Calculated properties

Calculations on C3MoSi3Ti8 (Cmcm) (far pair) with LDA yield an electronic density of states near the Fermi level (within about 0.4 eV) of 0.576 states/eV per atom.